According to DD-PBE0 on HSE06 geometries, O(i) in indium gallium zinc oxide (InGaZnO4) (P2/m, monoclinic) (Ga and Zn ordered in rows, charge +1, spin 1/2, about Cs symmetry, nucleus: In with 6 O at 2.09 to 2.27 Å, 2.99 Å from the atom with the most spin, mean of 2 alike) (remark: the state is in doubt) has a ¹¹⁵In nuclear quadrupole coupling constant of 189 MHz and a local spin population from Voronoi analysis of 0.004 electrons.
At the r²SCAN+rVV10 level, the removal of one surface atom as IrI3(g) on I adsorbed on clean Ir(111), coverage 11.8 nm⁻² (0.76 nm² cell) (remark: not checked against measurements; a rebuilt layer, which a real surface needn't reach; an upper bound) shows a ΔE_rem (minimum over sites found, any ligands supplied by the surface) of 3.24 eV.
At the r²SCAN level, Co substituting for Ru at the Σ3 (112)[1-10] symmetric tilt grain boundary in RuAl with the CsCl structure (one solute atom per 0.87 nm²) (remark: not checked against measurements; the host has moments that may be an artifact) shows an energy change on moving the solute from a substitutional site in bulk RuAl to the most stable segregation site of -0.13 eV.
At the harmonic transition-state theory on RPBE//rev-vdW-DF2 level, SiH3(ads) → SiH2(ads) + H(ads) on the Mo(110) surface shows a log10 of the forward rate coefficient in s⁻¹ at 200 °C of 12.0, a log10 of the forward rate coefficient in s⁻¹ at 300 °C of 12.2, a log10 of the forward rate coefficient in s⁻¹ at 400 °C of 12.3 and a log10(k_rev/s⁻¹) at 300 °C, per site at unit coverages of 8.6.
According to ωB97X-D3(BJ), gaseous FeCp(SiH3)(CO)⁺ (doublet, rearranged, cation of: carbonyl(cyclopentadienyl)(silyl)iron) (remark: a ground state's spin is unsure) has a minimum Fe-C distance of 1.832 angstrom and a distance between the iron and silicon atoms of 2.143 angstrom.
At the ωB97M-V/SMD//B3LYP-D4 level, the third transition state in the aqueous cleavage of the Ge-Si bond of Ge(SiH3)(OH)2-SiH3 (a cluster model of SiGe) by HF2⁻ (3 further explicit waters, etchant at 1 mol/L, associative path; at this point: H transfer) shows an intrinsic atomic orbital (IAO) charge on the Ge center of 1.34 e and an IAO partial charge of the leaving silicon atom of -0.08 e.
At the a collision-limit estimate on r²SCAN-D4//PBE0-D3(BJ) level, the gas-phase reaction Si(nBu)Cl3 → SiCl3 + nBu (remark: not checked against measurements) shows a log10 of the upper-bound first-order rate constant (s⁻¹) in the high-pressure limit at 200 °C of -17.8, a log10 of the upper-bound first-order rate constant (s⁻¹) in the high-pressure limit at 300 °C of -11.1 and a log10 of the upper-bound first-order rate constant (s⁻¹) in the high-pressure limit at 400 °C of -6.4.
At the transition-state theory with Eckart tunneling on r²SCAN-D4//ωB97X-D3(BJ) level, the gas-phase ligand exchange Si(CH3)3(N(CH3)2) + AlH3 → SiH(CH3)3 + AlH2(N(CH3)2) (remark: not checked against measurements; overstated, as the saddle lies below the reactants) shows a decadic logarithm of the reaction rate constant in cm³ per molecule per second at 100 °C in the high-pressure limit of -12.2, a decadic logarithm of the reaction rate constant in cm³ per molecule per second at 200 °C in the high-pressure limit of -12.7, a decadic logarithm of the reaction rate constant in cm³ per molecule per second at 300 °C in the high-pressure limit of -13.1 and a decadic logarithm of the reaction rate constant in cm³ per molecule per second at 400 °C in the high-pressure limit of -13.3.